Calculated properties

1. rock-salt europium monoxide: r²SCAN0 Debye characteristic temperature 357 K [experiment: Debye temperature 350 K]
2. PtHg in P4/mmm: hybrid DFT (HSE06) Debye characteristic temperature 196 K [experiment: PtHg (tetragonal, P4/mmm): Debye temperature 206 K (199Hg Mössbauer recoil-free fraction)]
3. CuInTe2 in I-42d: HSEsol Debye characteristic temperature 208 K [experiment: Debye temperature 191 K (chalcopyrite, calorimetric, 0 K value, low-temperature specific heat)]
4. monoclinic gallium telluride in C2/m: HSE06+D3 Debye characteristic temperature 201 K [experiment: Debye temperature 158 K (monoclinic)]
5. rock-salt nickel oxide: PBE0 Debye characteristic temperature 632 K [experiment: Debye temperature 595 K (NaCl structure, calorimetric)]
6. rock-salt rubidium chloride: HSE06+D3 Debye characteristic temperature 177 K [experiment: Debye temperature 168.8 K (NaCl structure, from elastic constants, near 0 K)]
7. Eu in Im-3m: hybrid DFT (HSE06) Debye characteristic temperature 121 K [experiment: Eu (phase not stated): Debye temperature 118 K (low-temperature limit (0 K))]
8. hexagonal tungsten carbide in P-6m2: hybrid DFT (HSE06) Debye characteristic temperature 680 K [experiment: Debye temperature 617 K (from elastic constants, per gram-atom basis, average or preferred value)]